Computed values

* ordered InBr₀.₈I₀.₂ [C2/m]: r²SCAN minimum first-shell coordination distance d_min of I 3.457 Å, longest I–X distance (X = first-shell neighbor) 3.493 Å